| Compound | Symmetry | Theory | Average volume per atom [Å³ per atom] |
|---|---|---|---|
| W₃Ca₂Rb₂O₁₂ | P2₁3 | r2SCAN | 20.3 |